Computed values

1. tetragonal intermetallic Ni$_{4}$Rh (I4/mmm): DFT-r2SCAN bulk modulus B 224 GPa
2. tetragonal Al$_{3}$CuAs$_{2}$Se$_{2}$(001) (P-4m2): DFT-r2SCAN VBM depth below vacuum 6.00 eV
3. cubic MnSc$_{2}$O$_{4}$ (manganese scandium oxide) (Fd-3m): DFT-r2SCAN bulk modulus B 158 GPa
4. tetragonal Ba$_{3}$Ti$_{3}$O$_{8}$ (barium titanium oxide) (P4/mmm): a learned potential, harmonic, on a structure that the potential relaxed and DFT didn't lowest Γ-point optical phonon frequency from a machine-learned potential (negative if imaginary) 85 1/cm, highest Γ-point phonon frequency without LO-TO splitting (machine-learning potential) 585 1/cm, minimum phonon frequency over cell-doubling q-points with a machine-learned interatomic potential (negative values denote imaginary frequencies) 48 1/cm, most negative phonon frequency (MLIP, 0 if no imaginary modes) 0 1/cm, maximum phonon frequency (machine-learning potential) 683 1/cm, first moment of the normalised phonon DOS from a machine-learned potential 301 1/cm
5. hexagonal LiSiB (P6$_{3}$mc): DFT-r2SCAN mass per unit volume 2.45 g/cm³, energy relative to the most stable decomposition products 110 meV/atom, energy of cohesion 4.25 eV atom⁻¹
6. orthorhombic MgSO$_{4}$ (Pnma): r²SCAN+rVV10 mass per unit volume 2.98 g/cm³, energy relative to the most stable decomposition products 8 meV/atom, energy of cohesion 4.88 eV atom⁻¹; vs lab value: MgSO4 (orthorhombic): density = 2.908 g/cm³ (calculated from unit cell, X-ray); MgSO4 (phase not stated): cohesive energy = 2708.1 kJ/mol, or 4.6779 eV per atom (298.15 K, atomisation enthalpy at 298 K)
7. orthorhombic Er$_{2}$S$_{3}$ (erbium sulfide) (Pnma): DFT-HSE06 (remark: 4f levels left out) calculated smallest valence-to-conduction band separation at the same k-point 1.38 eV; vs lab value: Er2S3 (monoclinic, P21/m): band gap = 2.58 eV (single crystal)
8. tetragonal Fe$_{5}$Al$_{4}$Si (iron aluminum silicide) (P4/mmm): DFT-r2SCAN mass per unit volume 5.71 g/cm³, energy relative to the most stable decomposition products 28 meV/atom, energy of cohesion 4.47 eV atom⁻¹, Fermi-level density of states 0.39 per eV per atom